First-principles data

K2NaGaP2 [Ibam], +3% uniaxial strain along [010], other dimensions held / GLLB-SC (remark: doubtful) / hole conductivity effective mass (directional harmonic mean): 0.847 m₀
Cd<sub>7</sub>S<sub>6</sub>Se [R3m], -1.5% equibiaxial strain in (0001) / PW91 / hole conductivity effective mass (directional harmonic mean): 0.386 m₀ / energy difference ΔE with respect to the unstrained lattice: 3.357 meV per atom / average in-plane stress (σ<sub>xx</sub> + σ<sub>yy</sub>)/2 (tensile > 0): -1.377 GPa
zinc blende indium(III) phosphide, -1.2% equibiaxial strain in (001) / DFT (PBE) / hole conductivity effective mass (directional harmonic mean): 0.130 m₀; vs lab value: unstrained InP (F-43m): hole mass = 0.6 m_e (298 K, density-of-states)
ordered Ge<sub>0.5</sub>Si<sub>2.5</sub>N<sub>4</sub> [Pm], +1.5% equibiaxial strain in (001) / revPBE / hole conductivity effective mass (directional harmonic mean): 1.037 m₀
ZrGe<sub>2</sub>SiO<sub>8</sub> [C2] / DFT (PBEsol) (remark: doubtful) / hole conductivity effective mass (directional harmonic mean): 4.000 m₀
titania [Fd-3m], -1.5% equibiaxial strain in (110) / DFT (PBE) (remark: doubtful) / hole conductivity effective mass (directional harmonic mean): 1.242 m₀; vs lab value: unstrained TiO2 (anatase, I41/amd): hole mass = 0.8 m_e (298 K)
Pb<sub>2</sub>CaWO<sub>6</sub> [Fm-3m] / DFT (LDA) (remark: doubtful) / hole conductivity effective mass (directional harmonic mean): 1.858 m₀
IF3 [Cmc21], +1.5% shear strain between [001] and [010] / revTPSS / hole conductivity effective mass (directional harmonic mean): 1.458 m₀
ordered Cd<sub>0.25</sub>Mg<sub>0.75</sub>O [P3m1], +3.6% shear, axes [0001] and [11-20] / PBEsol+D3 / hole conductivity effective mass (directional harmonic mean): 1.134 m₀
Ga<sub>2</sub>BP<sub>3</sub> [Imm2] / GLLB-SC / hole conductivity effective mass (directional harmonic mean): 0.258 m₀
InGa5P3As3 [P3m1], at 4.5 GPa / WC / hole conductivity effective mass (directional harmonic mean): 0.139 m₀
CsKHCl [P4mm], -1.2% uniaxial strain along [001] / DFT (r2SCAN) / hole conductivity effective mass (directional harmonic mean): 1.125 m₀
aluminum orthovanadate [I4<sub>1</sub>/a] / DFT (PBEsol) / hole conductivity effective mass (directional harmonic mean): 1.507 m₀
ordered W<sub>0.5</sub>Mo<sub>0.5</sub>S<sub>1.75</sub>Se<sub>0.25</sub> [P3m1], -2% equibiaxial strain in (0001) / DFT (LDA) / hole conductivity effective mass (directional harmonic mean): 1.038 m₀
ScBiSb<sub>2</sub>Se<sub>2</sub>Te<sub>4</sub>, two-dimensional (2D) nanosheet, uniaxial strain of +3% parallel to the shortest primitive vector / DFT (PBE) / hole conductivity effective mass (directional harmonic mean): 0.975 m₀ / energy difference ΔE with respect to the unstrained lattice: 4.847 meV per atom / uniaxial stress (tension positive): 1.655 N/m
zinc germanium nitride [R-3m] / PBE+D3(BJ) / hole conductivity effective mass (directional harmonic mean): 0.620 m₀ / Voigt–Reuss–Hill shear modulus: 104.8 GPa / Hill Young's modulus E<sub>H</sub>: 268.4 GPa / elastic tensor component C<sub>11</sub>: 442.2 GPa / elastic tensor component C<sub>12</sub>: 114.0 GPa
Cd<sub>3</sub>Zn<sub>3</sub>STe<sub>5</sub> [Cm], -1% equibiaxial strain in (001) / GLLB-SC / hole conductivity effective mass (directional harmonic mean): 0.257 m₀
ScAlSi<sub>2</sub>O<sub>7</sub> [C2] / DFT (PBE) (remark: doubtful) / hole conductivity effective mass (directional harmonic mean): 2.721 m₀
β-silicon nitride [P6<sub>3</sub>/m], uniaxially strained by -2.4% along [1-100] / GFN1-xTB (tight binding) / hole conductivity effective mass (directional harmonic mean): 1.673 m₀ / energy difference ΔE with respect to the unstrained lattice: 4.654 meV per atom / axial stress under uniaxial loading (tensile positive): -5.382 GPa
PbAl2HfO6 [I-42m] / mBJ (remark: doubtful) / hole conductivity effective mass (directional harmonic mean): 0.838 m₀
YScTa<sub>2</sub>O<sub>8</sub> [P2], -1.6% equibiaxial strain in (001) / GLLB-SC / hole conductivity effective mass (directional harmonic mean): 2.678 m₀
ordered W<sub>0.25</sub>Mo<sub>0.75</sub>S<sub>2</sub> [Imm2], -1.5% equibiaxial strain in (010) / PBE+D3(BJ) / hole conductivity effective mass (directional harmonic mean): 0.772 m₀ / energy difference ΔE with respect to the unstrained lattice: 7.558 meV per atom / average in-plane stress (σ<sub>xx</sub> + σ<sub>yy</sub>)/2 (tensile > 0): -4.569 GPa
magnesium silicon arsenide [Pna2<sub>1</sub>] / PBEsol+D3(BJ) / hole conductivity effective mass (directional harmonic mean): 0.248 m₀
xenotime-type lutetium orthophosphate / r2SCAN+rVV10 / hole conductivity effective mass (directional harmonic mean): 2.598 m₀
ordered In<sub>0.5</sub>Al<sub>0.5</sub>P [P-4m2] / PBEsol+D3(BJ) / hole conductivity effective mass (directional harmonic mean): 0.233 m₀
YScGaN<sub>3</sub> [Imm2] / DFT (PBEsol) / hole conductivity effective mass (directional harmonic mean): 0.443 m₀
ScSi<sub>2</sub>TaO<sub>8</sub> [I-4m2] / DFT (PBEsol) / hole conductivity effective mass (directional harmonic mean): 2.463 m₀
ordered AlP<sub>0.5</sub>As<sub>0.5</sub> [R3m] / DFT (PBE) / hole conductivity effective mass (directional harmonic mean): 0.277 m₀ / Voigt–Reuss–Hill shear modulus: 44.37 GPa / Hill Young's modulus E<sub>H</sub>: 110.9 GPa / elastic tensor component C<sub>11</sub>: 141.0 GPa / elastic tensor component C<sub>12</sub>: 44.62 GPa
In4Ga4SSe7 [P3m1] / PBEsol+D3 / hole conductivity effective mass (directional harmonic mean): 0.397 m₀
NaInGeF6 [F-43m] / DFT (PBEsol) (remark: doubtful) / hole conductivity effective mass (directional harmonic mean): 1.458 m₀
ordered Sc<sub>0.75</sub>Ga<sub>0.25</sub>N [C2/m] / DFT (PBEsol) / hole conductivity effective mass (directional harmonic mean): 0.462 m₀
ordered Al<sub>0.25</sub>In<sub>0.75</sub>N [P-43m] / DFT (r2SCAN) (remark: doubtful) / hole conductivity effective mass (directional harmonic mean): 1.436 m₀